compound & symmetry & functional & hole mass (harmonic mean over directions) [m_e] \\
\hline
Sc2GeSe4 & C2/m, No. 12 & HLE16 & 0.752 \\